{"formula": "PdPtFe5Mn", "sg": "Amm2, #38", "xc": "DFT (r2SCAN)", "net moment [μB/atom]": 2.36}
{"formula": "MnWCaP2", "sg": "I-4m2, #119", "xc": "MS-PBEl", "net moment [μB/atom]": 0.49}
{"formula": "Sn3Rh2RuU3", "sg": "P-6, #174", "case": "(0001)-plane biaxial strain: +1.5%, cell clamped out of plane", "xc": "DFT (r2SCAN)", "remark": "doubtful", "net moment [μB/atom]": 0.72}
{"formula": "In3NiMn2", "sg": "P4/mmm, #123", "xc": "SOGGA", "net moment [μB/atom]": 0.98}
{"formula": "GaCo4", "sg": "I4/m, #87", "case": "(001)-plane biaxial strain: -3.6%", "xc": "TM", "net moment [μB/atom]": 1.13}
{"formula": "MnK2CsSe4", "sg": "I-42m, #121", "case": "parallel magnetic moments", "xc": "DFT-PBEsol", "net moment [μB/atom]": 0.25}
{"formula": "Fe2SrO6", "sg": "P-31m, #162", "xc": "DFT (r2SCAN)", "remark": "not the ground state", "net moment [μB/atom]": 0.67}
{"formula": "CoTa", "sg": "P4/nmm, #129", "xc": "BLYP", "net moment [μB/atom]": 0.24}
{"formula": "CoIr2W", "sg": "Amm2, #38", "xc": "WC", "net moment [μB/atom]": 0.15}
{"formula": "PrSeCl", "sg": "P4/nmm, #129", "case": "at the lattice parameters of PrTeCl", "xc": "hybrid DFT (HSE06)", "net moment [μB/atom]": 0.67}
{"formula": "RhFeZr2", "sg": "Cmmm, #65", "xc": "DFT (r2SCAN)", "net moment [μB/atom]": 0.23}
{"formula": "FeIr4Zn2Sn", "sg": "P4/mmm", "xc": "DFT (r2SCAN)", "net moment [μB/atom]": 0.56}
{"formula": "AlRuBi2O6", "sg": "R-3m, #166", "xc": "rSCAN", "net moment [μB/atom]": 0.10}
{"formula": "GaCoNi2O6", "sg": "R3, #146", "xc": "DFT (r2SCAN)", "net moment [μB/atom]": 0.20}
{"formula": "Cu5NiCo2", "sg": "C2/m, #12", "xc": "v2-sregTM", "net moment [μB/atom]": 0.48}
{"formula": "CoP2O6", "sg": "P-31m, #162", "case": "at the lattice parameters of CoAs2O6", "xc": "hybrid DFT (HSE06)", "net moment [μB/atom]": 0.33}
{"formula": "D019 GaFe3", "sg": "P63/mmc, #194", "case": "+2% strain along the [0001] axis, no transverse cell relaxation", "xc": "DFT-PBEsol", "net moment [μB/atom]": 1.63}
{"formula": "Ca2CoPt3", "sg": "C2/m", "xc": "HISS", "net moment [μB/atom]": 0.00}
{"formula": "Cr2VTi2N5", "sg": "R3m, #160", "xc": "DFT-PBEsol", "remark": "doubtful", "net moment [μB/atom]": 0.43}
{"formula": "GaAl2Fe9", "sg": "C2/m, #12", "case": "ordered variant in Immm", "xc": "HSEsol", "remark": "doubtful: the cells may be in different spin or electronic states, so their differences needn't come from the stated change", "net moment [μB/atom]": 2.01}
{"formula": "MnIn2", "sg": "P4/mmm", "xc": "r2SCAN+SOC", "net moment [μB/atom]": 1.12}
{"formula": "Ir4Fe5", "sg": "I4/mmm, #139", "xc": "DFT (r2SCAN)", "remark": "not the ground state", "net moment [μB/atom]": 1.56}
{"formula": "Hf2CrNi", "sg": "P4/mmm", "case": "on the lattice of Hf2CrPt", "xc": "OFR2", "remark": "doubtful", "net moment [μB/atom]": 0.21}
{"formula": "Pd3CoSr2Ge4", "sg": "P-4m2, #115", "xc": "DFT-PBEsol", "net moment [μB/atom]": 0.09}